Calculated properties

Task: estimate the LDA result for Ga2Al4AsPSb4 (P3m1) (remark: doubtful: it includes the strain energy of another functional's geometry).
Answer: energy of mixing ΔE_mix (reference states: GaAl2PSb2 and GaAl2AsSb2, both in space group P3m1) -0.588 meV per atom